Computed values

With DFT-PBE, we obtain for tetragonal InSc2N3 in No. 139 a density of 5.657 g/cm³, a mean distance to the nearest neighbour of 2.238 Å, a lattice constant a of 3.236 Å, a lattice constant c of 13.84 Å and a mean distance from the In site to its 6 nearest neighbours of 2.318 Å.

Calculations on double perovskite Pb2ScSbO6 ((001) plane strained biaxially by +4.5%) with DFT-PBEsol yield a density of 7.978 g/cm³, a mean distance to the nearest neighbour of 2.180 Å, a shortest distance from Sb to its first shell of neighbours of 1.949 Å, a longest distance from Sb to its first shell of neighbours of 2.045 Å and a strain normal to the (001) plane of -2.545 %.

Calculations on B1 HfC with DFT-PBEsol yield a density of 12.85 g/cm³, a mean distance to the nearest neighbour of 2.309 Å, a lattice constant a of 4.618 Å and a mean distance from the Hf site to its 6 nearest neighbours of 2.309 Å. In the lab, HfC (Fm-3m) shows a density of 12.3 g/cm³ (cubic, 293 K) and a = 4.641 Å.

With DFT-PBEsol, we obtain for orthorhombic Hg2SnSe2Te in No. 71 a density of 8.829 g/cm³, a mean distance to the nearest neighbour of 2.878 Å, a lattice constant a of 4.128 Å, a lattice constant b of 5.987 Å, a lattice constant c of 12.26 Å and a mean distance from the Hg site to its 6 nearest neighbours of 2.938 Å.

Calculations on trigonal GeSi2 in No. 156 with DFT-r2SCAN yield a density of 3.412 g/cm³, a mean distance to the nearest neighbour of 2.375 Å, a lattice constant a of 3.879 Å, a lattice constant c of 19.24 Å and a mean distance from the Ge site to its 4 nearest neighbours of 2.399 Å.

Calculations on orthorhombic CaI2 in No. 58 with DFT-PBEsol yield a density of 4.092 g/cm³, a mean distance to the nearest neighbour of 3.088 Å, a lattice constant a of 7.007 Å, a lattice constant b of 7.482 Å, a lattice constant c of 4.550 Å and a mean distance from the I site to its 3 nearest neighbours of 3.100 Å. Measurements on CaI2 (P-3m1) find a density of 3.96 g/cm³ (288 to 298 K).

Calculations on trigonal ordered VS1.5Se0.5 in No. 156 with PBE+D3(BJ) yield a density of 4.481 g/cm³, a mean distance to the nearest neighbour of 2.361 Å, a lattice constant a of 3.173 Å, a lattice constant c of 11.77 Å and a mean distance from the V site to its 6 nearest neighbours of 2.374 Å.

With PBE+D3(BJ), we obtain for trigonal MoSTe in No. 164 a density of 6.884 g/cm³, a mean distance to the nearest neighbour of 2.515 Å, a lattice constant a of 3.319 Å, a lattice constant c of 12.93 Å and a mean distance from the Mo site to its 6 nearest neighbours of 2.563 Å.

Calculations on monoclinic Ti2BiKO6 in No. 12 with DFT-PBE yield a density of 4.372 g/cm³, a mean distance to the nearest neighbour of 1.987 Å, a lattice constant a of 11.43 Å, a lattice constant b of 5.464 Å, a lattice constant c of 5.783 Å and a β of the conventional cell of 112.3 °. In experiments on K0.5Bi0.5TiO3 (alloy, tetragonal, P4mm), the density is 5.77 g/cm³ (ceramic, 298 K, X-ray density, powder XRD Rietveld).

Calculations on rhombohedral NbTaNa2O6 in No. 148 with DFT-PBE yield a density of 5.662 g/cm³, a mean distance to the nearest neighbour of 2.085 Å, a lattice constant a of 5.549 Å, a lattice constant c of 13.72 Å and a mean distance from the Na site to its 3 nearest neighbours of 2.445 Å.

Calculations on rhombohedral SnCdSeTe in No. 160 with DFT-PBE yield a density of 6.434 g/cm³, a mean distance to the nearest neighbour of 2.986 Å, a lattice constant a of 4.328 Å, a lattice constant c of 20.89 Å and a mean distance from the Cd site to its 6 nearest neighbours of 2.994 Å.

Calculations on trigonal Ag3BrI2 in No. 164 with DFT-PBE yield a density of 6.530 g/cm³, a mean distance to the nearest neighbour of 3.016 Å, a lattice constant a of 4.302 Å, a lattice constant c of 10.43 Å and a mean distance from the Ag site to its 6 nearest neighbours of 3.032 Å.

Calculations on trigonal Sn2ZrBa3O9 in No. 164 with DFT-PBEsol yield a density of 6.902 g/cm³, a mean distance to the nearest neighbour of 2.234 Å, a lattice constant a of 5.854 Å, a lattice constant c of 7.172 Å and a mean distance from the Sn site to its 6 nearest neighbours of 2.066 Å.

With DFT-PBEsol, we obtain for cubic FeTi in No. 221 a density of 6.933 g/cm³, a mean distance to the nearest neighbour of 2.527 Å, a lattice constant a of 2.918 Å and a mean distance from the Fe site to its 8 nearest neighbours of 2.527 Å. Experiment gives it a density of 6.5 g/cm³ (CsCl type) and a = 2.97 Å (ordered bcc).

With rev-vdW-DF2, we obtain for rhombohedral graphite (C) (R-3m configuration 1 prior to optimization) a density of 2.299 g/cm³, a mean distance to the nearest neighbour of 1.423 Å, a lattice constant a of 2.465 Å, a lattice constant c of 9.892 Å and a shortest distance from C to another atom of 1.423 Å. Experiment gives it a = 2.461, c = 10.062 Å (rhombohedral graphite). Experiment gives C (phase not stated) a density of 2.26 g/cm³ (293 K).

Calculations on BaSnO2Se in P4/mmm with DFT-PBEsol yield a density of 6.377 g/cm³, a mean distance to the nearest neighbour of 2.413 Å, a lattice constant a of 4.290 Å, a lattice constant c of 5.193 Å and a mean distance from the Se site to its 2 nearest neighbours of 2.596 Å.

With DFT (LDA), we obtain for α-cristobalite-like CO2 a density of 3.353 g/cm³, a mean distance to the nearest neighbour of 1.362 Å, a lattice constant a of 3.978 Å, a lattice constant c of 5.509 Å and a mean distance from the C site to its 4 nearest neighbours of 1.381 Å. When CO2 (solid, Pa-3) is measured, the density is 1.56 g/cm³ (solid).

Calculations on trigonal LaCaNaBr6 in No. 149 with DFT-PBE yield a density of 3.618 g/cm³, a mean distance to the nearest neighbour of 2.957 Å, a lattice constant a of 7.406 Å, a lattice constant c of 6.584 Å and a mean distance from the Br site to its 3 nearest neighbours of 2.969 Å.

Calculations on trigonal ordered Si0.125Ge0.875 in No. 156 with DFT-PBEsol yield a density of 4.984 g/cm³, a mean distance to the nearest neighbour of 2.427 Å, a lattice constant a of 3.977 Å, a lattice constant c of 13.05 Å and a mean distance from the Si site to its 4 nearest neighbours of 2.415 Å.

Calculations on rhombohedral GaSc3O6 in No. 146 with DFT-PBEsol yield a density of 4.515 g/cm³, a mean distance to the nearest neighbour of 2.006 Å, a lattice constant a of 5.236 Å, a lattice constant c of 13.97 Å and a mean distance from the Sc site to its 6 nearest neighbours of 2.115 Å.

With DFT-PBEsol, we obtain for RuO2 in Pa-3 (at 3 GPa) a density of 7.971 g/cm³, a mean distance to the nearest neighbour of 1.967 Å and a shortest distance from Ru to another atom of 1.967 Å. Experimentally, RuO2 (rutile, P42/mnm) at ambient pressure has a density of 6.97 g/cm³.

Calculations on B2 NiAl in Pm-3m with DFT-PBE yield a density of 5.882 g/cm³, a mean distance to the nearest neighbour of 2.504 Å, a lattice constant a of 2.892 Å and a shortest distance from Ni to another atom of 2.504 Å. As measured, it has a density of 5.86 g/cm³ and a = 2.887 Å (298 K).

Calculations on Ga2AlSb3 in P3m1 with DFT-PBE yield a density of 4.903 g/cm³, a mean distance to the nearest neighbour of 2.689 Å, a lattice constant a of 4.397 Å, a lattice constant c of 10.76 Å and a mean distance from the Sb site to its 4 nearest neighbours of 2.691 Å.

Calculations on hexagonal ReTaSe4 in No. 187 with PBE+D3(BJ) yield a density of 9.326 g/cm³, a mean distance to the nearest neighbour of 2.551 Å, a lattice constant a of 3.385 Å, a lattice constant c of 12.26 Å and a mean distance from the Ta site to its 6 nearest neighbours of 2.585 Å.

With DFT-PBEsol, we obtain for Hg5ZnP2BiAs in Amm2 a density of 9.494 g/cm³, a lattice constant a of 7.254 Å, a lattice constant b of 8.148 Å, a lattice constant c of 8.370 Å and a mean distance from the Hg site to its first shell of neighbours of 2.739 Å.

Calculations on rock-salt AlP in No. 225 with DFT-PBEsol yield a density of 3.010 g/cm³, a mean distance to the nearest neighbour of 2.519 Å, a lattice constant a of 5.039 Å and a shortest distance from Al to another atom of 2.519 Å. Measurements on AlP (zincblende, F-43m) find a density of 2.42 g/cm³ (298 K).

With DFT-PBE, we obtain for Ti3Hf2W3Si8 in Pmm2 a density of 8.449 g/cm³, a mean distance to the nearest neighbour of 2.613 Å, a lattice constant a of 3.060 Å, a lattice constant b of 8.105 Å, a lattice constant c of 10.12 Å and a mean distance from the W site to its 12 nearest neighbours of 2.802 Å.

Calculations on ZrHfCu2 in Pmma with DFT-PBE yield a density of 9.478 g/cm³, a mean distance to the nearest neighbour of 2.651 Å, a lattice constant a of 4.138 Å, a lattice constant b of 3.219 Å, a lattice constant c of 10.44 Å and a mean distance from the Hf site to its 13 nearest neighbours of 3.017 Å.

With DFT-PBE, we obtain for Mg3Cd in P63/mmc a density of 3.529 g/cm³, a mean distance to the nearest neighbour of 3.119 Å, a lattice constant a of 6.292 Å, a lattice constant c of 5.087 Å and a mean distance from the Mg site to its 12 nearest neighbours of 3.137 Å. In experiments on Mg3Cd (P63/mmc), a = 6.26, c = 5.07 Å (D0_19, phase below 160 °C).

With DFT-PBE, we obtain for rhombohedral Ga2In3Sb4As in No. 160 a density of 5.316 g/cm³, a mean distance to the nearest neighbour of 2.723 Å, a lattice constant a of 4.518 Å, a lattice constant c of 55.44 Å and a mean distance from the Sb site to its 4 nearest neighbours of 2.803 Å.

Calculations on CoNiZnSn in P4mm with DFT-PBE yield a density of 9.027 g/cm³, a mean distance to the nearest neighbour of 2.602 Å, a lattice constant a of 3.106 Å, a lattice constant c of 5.752 Å and a mean distance from the Co site to its 13 nearest neighbours of 2.772 Å.

Calculations on LuVCd in I4mm with DFT-PBEsol (remark: not the ground state) yield a density of 9.099 g/cm³, a mean distance to the nearest neighbour of 2.938 Å, a lattice constant a of 3.562 Å, a lattice constant c of 9.735 Å and a mean distance from the Lu site to its 12 nearest neighbours of 3.149 Å.